When TmCo3P2 in Pmmn is calculated with r2SCAN meta-GGA, the Fermi-level DOS projected onto Tm 5d orbitals (per eV per Tm atom) is 0.46, the Fermi-level DOS projected onto Co 3d orbitals (per eV per Co atom) is 0.53 and the Fermi-level DOS projected onto P 3p orbitals (per eV per P atom) is 0.17.
We ran r2SCAN meta-GGA on SrP3 in C2/m and found that its Fermi-level DOS projected onto Sr 4d orbitals (per eV per Sr atom) is 0.002 and its Fermi-level DOS projected onto P 3p orbitals (per eV per P atom) is 0.006.
We ran r2SCAN meta-GGA on Pd6AuBi in Fm-3m and found that its Fermi-level DOS projected onto Pd 4d orbitals (per eV per Pd atom) is 0.64, its Fermi-level DOS projected onto Au 5d orbitals (per eV per Au atom) is 0.12, its Fermi-level DOS projected onto Bi 6s orbitals (per eV per Bi atom) is 0.015 and its Fermi-level DOS projected onto Bi 6p orbitals (per eV per Bi atom) is 0.23.
When La4Mg3Ga in #123 is calculated with r2SCAN meta-GGA, the Fermi-level DOS projected onto La 5d orbitals (per eV per La atom) is 1.37, the Fermi-level DOS projected onto La 4f orbitals (per eV per La atom) is 0.13, the Fermi-level DOS projected onto Ga 4s orbitals (per eV per Ga atom) is 0.046 and the Fermi-level DOS projected onto Ga 4p orbitals (per eV per Ga atom) is 0.49.
When Pa2H5 in Ibam is calculated with r2SCAN meta-GGA, the Fermi-level DOS projected onto Pa 6d orbitals (per eV per Pa atom) is 0.36, the Fermi-level DOS projected onto Pa 5f orbitals (per eV per Pa atom) is 1.29 and the Fermi-level DOS projected onto H 1s orbitals (per eV per H atom) is 0.007.
When VSnSb in #70 is calculated with r2SCAN meta-GGA, the Fermi-level DOS projected onto V 3d orbitals (per eV per V atom) is 0.78, the Fermi-level DOS projected onto Sn 5s orbitals (per eV per Sn atom) is 0.029, the Fermi-level DOS projected onto Sn 5p orbitals (per eV per Sn atom) is 0.18, the Fermi-level DOS projected onto Sb 5s orbitals (per eV per Sb atom) is 0.022 and the Fermi-level DOS projected onto Sb 5p orbitals (per eV per Sb atom) is 0.22.
We ran r2SCAN meta-GGA on La2Ni4BiAs3 in #115 and found that its Fermi-level DOS projected onto La 5d orbitals (per eV per La atom) is 0.38, its Fermi-level DOS projected onto La 4f orbitals (per eV per La atom) is 0.079, its Fermi-level DOS projected onto Ni 3d orbitals (per eV per Ni atom) is 0.59, its Fermi-level DOS projected onto Bi 6s orbitals (per eV per Bi atom) is 0.024, its Fermi-level DOS projected onto Bi 6p orbitals (per eV per Bi atom) is 0.25 and its Fermi-level DOS projected onto As 4s orbitals (per eV per As atom) is 0.027.
When CaPt3P in #99 is calculated with r2SCAN meta-GGA, the Fermi-level DOS projected onto Ca 3d orbitals (per eV per Ca atom) is 0.25, the Fermi-level DOS projected onto Pt 5d orbitals (per eV per Pt atom) is 0.37 and the Fermi-level DOS projected onto P 3p orbitals (per eV per P atom) is 0.47.
We ran r2SCAN meta-GGA on TiNbAs2 in #164 and found that its Fermi-level DOS projected onto Ti 3d orbitals (per eV per Ti atom) is 0.79, its Fermi-level DOS projected onto Nb 4d orbitals (per eV per Nb atom) is 0.86, its Fermi-level DOS projected onto As 4s orbitals (per eV per As atom) is 0.004 and its Fermi-level DOS projected onto As 4p orbitals (per eV per As atom) is 0.063.
We ran r2SCAN meta-GGA on BaIn2Ge2 in P-3m1 and found that its Fermi-level DOS projected onto Ba 5d orbitals (per eV per Ba atom) is 0.027, its Fermi-level DOS projected onto In 5s orbitals (per eV per In atom) is 0.016, its Fermi-level DOS projected onto In 5p orbitals (per eV per In atom) is 0.024, its Fermi-level DOS projected onto Ge 4s orbitals (per eV per Ge atom) is 0.006 and its Fermi-level DOS projected onto Ge 4p orbitals (per eV per Ge atom) is 0.12.
We ran r2SCAN meta-GGA on Sc6IrPd5 in Cmmm and found that its Fermi-level DOS projected onto Sc 3d orbitals (per eV per Sc atom) is 0.59, its Fermi-level DOS projected onto Ir 5d orbitals (per eV per Ir atom) is 0.35 and its Fermi-level DOS projected onto Pd 4d orbitals (per eV per Pd atom) is 0.21.
We ran r2SCAN meta-GGA on CaAgZn5 in #62 and found that its Fermi-level DOS projected onto Ca 3d orbitals (per eV per Ca atom) is 0.35, its Fermi-level DOS projected onto Ag 4d orbitals (per eV per Ag atom) is 0.029 and its Fermi-level DOS projected onto Zn 3d orbitals (per eV per Zn atom) is 0.004.